Simulation summary

compound  symmetry  system  method  remark  result
AlCo₅  No. 189  neutral V_Co defect (next to 2 Al and 10 Co), supercell of 36 atoms  DFT-PBEsol  -  average DOS within approximately ±0.4 eV of the Fermi level 1.152 states/eV per atom; spin polarization around the Fermi energy -54.15 %; net spin magnetization integrated over the cell 39.33 μB; maximum spin magnetic moment on a single atom 1.534 μB
Ta2VSi2  P4/mbm  -  r²SCAN+rVV10  doubtful: it includes the strain energy of another functional's geometry  formation energy from the elements -0.6 eV atom⁻¹
AlGaSe₃  No. 36  2D slab, 3-layer-thick film  rVV10  -  conduction band minimum below the vacuum level 4.6 eV
NiV₂Si₂  No. 12  (001) facet, 22.8 Å thick film  DFT (r2SCAN)  -  surface formation energy 2.6 J m-2
ZrSc₃  No. 12  neutral V_Zr defect, supercell of 32 atoms  HSE03+SOC  -  average DOS within approximately ±0.4 eV of the Fermi level 1.318 states/eV per atom
K2NiF4-type dicalcium silicate  -  Ta_Ca defect, on 1 of 10 sublattice sites  TASK  -  net spin magnetization integrated over the cell 3 μB; maximum spin magnetic moment on a single atom 2.047 μB
La₄SSe₅  No. 71  neutral V_Se defect (site 1 of 2), 30-atom supercell, referenced to the pure elements  DFT (r2SCAN)  -  E_f 4.2 eV
Zn₂HgCdS₃Se  No. 8  -  MACE-MPA-0 (machine-learned potential)  -  volume 24 A^3/atom
SnCu₂Br₆  No. 148  2D slab, 4-layer-thick film  HISS  -  ionization potential 7.3 eV
Sc₂SeS  No. 160  -  PET-OMat-S (machine-learned potential)  -  K0 88 GPa
NaO2  Pa-3  (001) surface, 10.9 Å film  DFT (r2SCAN)  -  conduction band minimum below the vacuum level 3.3 eV
Pt12SiGe3  Cm  -  PET-OMat-S (machine-learned potential)  -  volume 16 A^3/atom